Computed values

CaNiPdP2 (I-4m2)
functional: r2SCAN meta-GGA
ρel-ph (T = 300 K, lowest-resistivity direction): 12.12 micro-ohm cm
resistivity anisotropy ρ_max/ρ_min: 2.35
phonon contribution to the resistivity at 77 K (Ziman formula, r2SCAN meta-GGA): 3.17 micro-ohm cm
phonon-limited (1/ρ)(dρ/dT) at T = 300 K from r2SCAN: 0.37 % per K
Drude momentum relaxation time at T = 300 K calculated with r²SCAN: 10.8 fs
ħω_p (r²SCAN): 4.80 eV

LiPt2In (I4/mmm)
functional: DFT (PBEsol)
ρel-ph (T = 300 K, lowest-resistivity direction): 3.14 micro-ohm cm
resistivity anisotropy ρ_max/ρ_min: 1.58
300 K nanowire resistivity for a square cross section 8 nm on a side: 11.2 micro-ohm cm

MoGe (P213)
functional: DFT (PBEsol)
ρel-ph (T = 300 K, lowest-resistivity direction): 73.28 micro-ohm cm
resistivity anisotropy ρ_max/ρ_min: 1.00
electron-phonon resistivity at 77 K in the Ziman approximation: 12.40 micro-ohm cm
temperature coefficient of the phonon-limited resistivity at 300 K: 0.36 % per K
τ_Drude(300 K): 4.9 fs
unscreened plasma energy ħω_p calculated with the PBEsol functional: 3.70 eV

Re2Si (P63/mmc)
functional: DFT (PBEsol)
ρel-ph (T = 300 K, lowest-resistivity direction): 26.55 micro-ohm cm
resistivity anisotropy ρ_max/ρ_min: 1.87
300 K nanowire resistivity for a square cross section 8 nm on a side: 31.1 micro-ohm cm

Rh3PbSn2 (P-62m)
functional: r2SCAN meta-GGA
ρel-ph (T = 300 K, lowest-resistivity direction): 3.13 micro-ohm cm
resistivity anisotropy ρ_max/ρ_min: 15.83
phonon contribution to the resistivity at 77 K (Ziman formula, r2SCAN meta-GGA): 1.58 micro-ohm cm
phonon-limited (1/ρ)(dρ/dT) at T = 300 K from r2SCAN: 0.35 % per K
Drude momentum relaxation time at T = 300 K calculated with r²SCAN: 21.5 fs
ħω_p (r²SCAN): 5.22 eV

CaY2BiPo2 (P-3m1)
functional: DFT (PBEsol)
ρel-ph (T = 300 K, lowest-resistivity direction): 24.35 micro-ohm cm
resistivity anisotropy ρ_max/ρ_min: 2.72
electron-phonon resistivity at 77 K in the Ziman approximation: 6.02 micro-ohm cm
temperature coefficient of the phonon-limited resistivity at 300 K: 0.35 % per K
τ_Drude(300 K): 16.9 fs
unscreened plasma energy ħω_p calculated with the PBEsol functional: 3.06 eV

PtTl (P6_3/mmc)
functional: r2SCAN meta-GGA
ρel-ph (T = 300 K, lowest-resistivity direction): 5.61 micro-ohm cm
resistivity anisotropy ρ_max/ρ_min: 1.82
phonon contribution to the resistivity at 77 K (Ziman formula, r2SCAN meta-GGA): 1.41 micro-ohm cm
phonon-limited (1/ρ)(dρ/dT) at T = 300 K from r2SCAN: 0.342 % per K
Drude momentum relaxation time at T = 300 K calculated with r²SCAN: 20.1 fs
ħω_p (r²SCAN): 6.08 eV

Li3IrPd2 (P-6m2)
functional: r2SCAN meta-GGA
ρel-ph (T = 300 K, lowest-resistivity direction): 3.86 micro-ohm cm
resistivity anisotropy ρ_max/ρ_min: 43.91
phonon contribution to the resistivity at 77 K (Ziman formula, r2SCAN meta-GGA): 1.04 micro-ohm cm
phonon-limited (1/ρ)(dρ/dT) at T = 300 K from r2SCAN: 0.35 % per K
Drude momentum relaxation time at T = 300 K calculated with r²SCAN: 21.0 fs
ħω_p (r²SCAN): 6.38 eV

Y2NiSb4 (P-4m2)
functional: r2SCAN meta-GGA
ρel-ph (T = 300 K, lowest-resistivity direction): 21.01 micro-ohm cm

Zr4RuOs3 (I4/mmm)
functional: DFT (PBEsol)
ρel-ph (T = 300 K, lowest-resistivity direction): 4.77 micro-ohm cm
resistivity anisotropy ρ_max/ρ_min: 1.04

LaIr3Ga2 (P6/mmm)
functional: DFT (PBEsol)
ρel-ph (T = 300 K, lowest-resistivity direction): 14.16 micro-ohm cm
resistivity anisotropy ρ_max/ρ_min: 8.41
electron-phonon resistivity at 77 K in the Ziman approximation: 7.75 micro-ohm cm
temperature coefficient of the phonon-limited resistivity at 300 K: 0.34 % per K
τ_Drude(300 K): 4.7 fs
unscreened plasma energy ħω_p calculated with the PBEsol functional: 5.48 eV

CaNi3Zn2 (Cmmm)
functional: r2SCAN meta-GGA
ρel-ph (T = 300 K, lowest-resistivity direction): 10.85 micro-ohm cm

LiNiP (P4/nmm)
functional: r2SCAN meta-GGA
ρel-ph (T = 300 K, lowest-resistivity direction): 26.76 micro-ohm cm

C15 KBi2
functional: DFT (PBEsol)
ρel-ph (T = 300 K, lowest-resistivity direction): 26.85 micro-ohm cm
resistivity anisotropy ρ_max/ρ_min: 1.00
300 K nanowire resistivity for a square cross section 8 nm on a side: 46.5 micro-ohm cm

antiperovskite La3InN
functional: DFT (PBEsol)
ρel-ph (T = 300 K, lowest-resistivity direction): 33.31 micro-ohm cm
resistivity anisotropy ρ_max/ρ_min: 1.00
300 K nanowire resistivity for a square cross section 8 nm on a side: 48.7 micro-ohm cm

LaZnGe (P-6m2)
functional: DFT (PBEsol)
ρel-ph (T = 300 K, lowest-resistivity direction): 68.07 micro-ohm cm
resistivity anisotropy ρ_max/ρ_min: 2.10
300 K nanowire resistivity for a square cross section 8 nm on a side: 84.2 micro-ohm cm

BaMg2Ag4Si2 (P4/mmm)
functional: DFT (PBEsol)
ρel-ph (T = 300 K, lowest-resistivity direction): 14.79 micro-ohm cm
resistivity anisotropy ρ_max/ρ_min: 1.15
electron-phonon resistivity at 77 K in the Ziman approximation: 2.64 micro-ohm cm
temperature coefficient of the phonon-limited resistivity at 300 K: 0.363 % per K
τ_Drude(300 K): 13.3 fs
unscreened plasma energy ħω_p calculated with the PBEsol functional: 4.87 eV

Li2Ir (P6/mmm)
functional: r2SCAN meta-GGA
ρel-ph (T = 300 K, lowest-resistivity direction): 1.04 micro-ohm cm
resistivity anisotropy ρ_max/ρ_min: 26.40
phonon contribution to the resistivity at 77 K (Ziman formula, r2SCAN meta-GGA): 0.46 micro-ohm cm
phonon-limited (1/ρ)(dρ/dT) at T = 300 K from r2SCAN: 0.375 % per K
Drude momentum relaxation time at T = 300 K calculated with r²SCAN: 37.1 fs
ħω_p (r²SCAN): 6.75 eV

B2 FeCo (Pm-3m)
functional: DFT (PBEsol)
ρel-ph (T = 300 K, lowest-resistivity direction): 2.44 micro-ohm cm
average current spin polarisation with electron–phonon scattering alone: 94 %
abs(mean current spin polarization), e–ph scattering only: 94 %
maximum spin polarization of the phonon-limited current over all directions: 94 %

Nb2PN (P6_3/mmc)
functional: DFT (PBEsol)
ρel-ph (T = 300 K, lowest-resistivity direction): 57.24 micro-ohm cm
resistivity anisotropy ρ_max/ρ_min: 1.25
electron-phonon resistivity at 77 K in the Ziman approximation: 9.67 micro-ohm cm
temperature coefficient of the phonon-limited resistivity at 300 K: 0.37 % per K
τ_Drude(300 K): 2.8 fs
unscreened plasma energy ħω_p calculated with the PBEsol functional: 5.37 eV

Sc3AuBe3Si2 (P-62m)
functional: DFT (PBEsol)
ρel-ph (T = 300 K, lowest-resistivity direction): 11.29 micro-ohm cm
resistivity anisotropy ρ_max/ρ_min: 2.06
electron-phonon resistivity at 77 K in the Ziman approximation: 1.52 micro-ohm cm
temperature coefficient of the phonon-limited resistivity at 300 K: 0.43 % per K
τ_Drude(300 K): 36.7 fs
unscreened plasma energy ħω_p calculated with the PBEsol functional: 2.78 eV

MgCuGe (P4/nmm)
functional: r2SCAN meta-GGA
ρel-ph (T = 300 K, lowest-resistivity direction): 7.67 micro-ohm cm
resistivity anisotropy ρ_max/ρ_min: 1.77
phonon contribution to the resistivity at 77 K (Ziman formula, r2SCAN meta-GGA): 1.36 micro-ohm cm
phonon-limited (1/ρ)(dρ/dT) at T = 300 K from r2SCAN: 0.364 % per K
Drude momentum relaxation time at T = 300 K calculated with r²SCAN: 15.1 fs
ħω_p (r²SCAN): 6.00 eV

ThAuSi (P-6m2)
functional: DFT (PBEsol)
ρel-ph (T = 300 K, lowest-resistivity direction): 78.22 micro-ohm cm
resistivity anisotropy ρ_max/ρ_min: 1.28
electron-phonon resistivity at 77 K in the Ziman approximation: 19.39 micro-ohm cm
temperature coefficient of the phonon-limited resistivity at 300 K: 0.35 % per K
τ_Drude(300 K): 4.2 fs
unscreened plasma energy ħω_p calculated with the PBEsol functional: 3.56 eV

L12 HfAl3
functional: DFT (PBEsol)
ρel-ph (T = 300 K, lowest-resistivity direction): 7.72 micro-ohm cm
resistivity anisotropy ρ_max/ρ_min: 1.00
electron-phonon resistivity at 77 K in the Ziman approximation: 0.98 micro-ohm cm
temperature coefficient of the phonon-limited resistivity at 300 K: 0.383 % per K
τ_Drude(300 K): 12.1 fs
unscreened plasma energy ħω_p calculated with the PBEsol functional: 7.24 eV